Simulation summary

RbReO4 in I41/amd | r²SCAN | density: 4.31 g/cm³ | energy above competing phases: 30 meV/atom | cohesive energy: 5.30 eV/atom [measured: RbReO4 (H0_4, I41/a): density = 4.99 g/cm³]
LaGdSc2O6 in Pmn2_1 | GGA-PBE | density: 6.08 g/cm³ | energy above competing phases: 12 meV/atom | cohesive energy: 6.99 eV/atom
BiMnO3 in R3c | r²SCAN | density: 8.44 g/cm³ | energy above competing phases: 36 meV/atom | cohesive energy: 4.48 eV/atom | states at Fermi level: 0.14 per eV per atom [measured: BiMnO3 (perovskite): density = 8.43 g/cm³ (from unit-cell volume)]
Na3VO4 in Pmn2_1 | r2SCAN+U | density: 2.60 g/cm³ | energy above competing phases: -101 meV/atom [measured: Na3VO4 (cubic): density = 2.722 g/cm³]
V3AsSe3 in P6_3/m | r²SCAN | density: 5.37 g/cm³ | energy above competing phases: 59 meV/atom | cohesive energy: 4.36 eV/atom | states at Fermi level: 0.54 per eV per atom
Ti4MoSi2B in Fmmm | r²SCAN | density: 5.16 g/cm³ | energy above competing phases: 38 meV/atom | cohesive energy: 5.71 eV/atom | states at Fermi level: 0.57 per eV per atom
NdMn6Ge6 in P6/mmm | r²SCAN | density: 7.78 g/cm³ | energy above competing phases: 88 meV/atom | states at Fermi level: 0.35 per eV per atom
ScWRe2B2 in P-62m, NSP calculation | r²SCAN | density: 13.86 g/cm³ | cohesive energy: 6.97 eV/atom | states at Fermi level: 0.51 per eV per atom
TiCrBeB in Pmmn | r²SCAN | density: 4.81 g/cm³ | energy above competing phases: 218 meV/atom | cohesive energy: 4.87 eV/atom | states at Fermi level: 0.50 per eV per atom
CaW7Ir2 in P4/mmm | GGA-PBE | density: 16.59 g/cm³ | energy above competing phases: 114 meV/atom | cohesive energy: 7.56 eV/atom | states at Fermi level: 0.48 per eV per atom
MnMoSCl3 in C2/c | r2SCAN+U | density: 3.52 g/cm³
Mn3Co2RhAs3 in Amm2 | r²SCAN | density: 8.14 g/cm³ | energy above competing phases: 32 meV/atom | cohesive energy: 4.05 eV/atom | states at Fermi level: 0.36 per eV per atom
HgMn(SCN)4 in I-4 | r²SCAN | density: 2.84 g/cm³ | energy above competing phases: 260 meV/atom | cohesive energy: 4.60 eV/atom
NbMnC2 in P-6m2 | GGA-PBE | density: 7.29 g/cm³ | energy above competing phases: 394 meV/atom | cohesive energy: 6.57 eV/atom | states at Fermi level: 0.47 per eV per atom
Tl3Bi4O12 in R3 | r²SCAN | density: 9.73 g/cm³ | energy above competing phases: 39 meV/atom | cohesive energy: 3.57 eV/atom | states at Fermi level: 0.24 per eV per atom
CsRa2Cl5 in I4/mcm | r2SCAN+rVV10 | density: 4.69 g/cm³ | energy above competing phases: 53 meV/atom | cohesive energy: 4.10 eV/atom
Zr3Ta5V16 in P3m1 | r²SCAN | density: 8.93 g/cm³ | energy above competing phases: 47 meV/atom | cohesive energy: 5.52 eV/atom | states at Fermi level: 1.35 per eV per atom
FeCo3NiAl3 in R-3m | GGA-PBE | density: 6.60 g/cm³ | energy above competing phases: 32 meV/atom | cohesive energy: 4.84 eV/atom | states at Fermi level: 0.54 per eV per atom
W3Si4N9 in P3m1 | GGA-PBE | density: 7.12 g/cm³ | energy above competing phases: 85 meV/atom | cohesive energy: 6.45 eV/atom | states at Fermi level: 0.11 per eV per atom
Cs2ReBr6 in Fm-3m | r2SCAN+rVV10 | density: 5.14 g/cm³ | energy above competing phases: -111 meV/atom | cohesive energy: 3.33 eV/atom
MnMo2O7 in R-3 | r2SCAN+U | density: 3.04 g/cm³
U2OsC2 in I4/mmm | r²SCAN | density: 15.25 g/cm³ | energy above competing phases: -53 meV/atom | cohesive energy: 7.14 eV/atom | states at Fermi level: 0.40 per eV per atom
Ba2BiScO6 in Fm-3m | r²SCAN | density: 7.04 g/cm³ | energy above competing phases: -98 meV/atom | cohesive energy: 5.42 eV/atom
LiCrVF6 in R3 | GGA-PBE | density: 3.45 g/cm³ | cohesive energy: 4.69 eV/atom
HfVO3 in R3c | r2SCAN+U | density: 7.87 g/cm³ | energy above competing phases: 34 meV/atom
RbAlPCl7 in R3 | GGA-PBE | density: 1.66 g/cm³ | energy above competing phases: 33 meV/atom | cohesive energy: 3.13 eV/atom
NiIrZnAl in R-3m | r²SCAN | density: 11.21 g/cm³ | cohesive energy: 4.79 eV/atom | states at Fermi level: 0.43 per eV per atom
PbMnF6 in R-3 | r2SCAN+U | density: 5.07 g/cm³ | energy above competing phases: 154 meV/atom
Sr2Fe2OSe2F2 in I4/mmm | r²SCAN | density: 5.34 g/cm³
W2MnB6 in Cmcm | GGA-PBE | density: 9.90 g/cm³ | energy above competing phases: 72 meV/atom | cohesive energy: 6.76 eV/atom | states at Fermi level: 0.33 per eV per atom
Li3CaMnN3 in R-3 | r2SCAN+rVV10 | density: 3.07 g/cm³ | energy above competing phases: -30 meV/atom | cohesive energy: 3.96 eV/atom
CaCrF6 in R-3 | r2SCAN+U | density: 2.99 g/cm³ | energy above competing phases: -20 meV/atom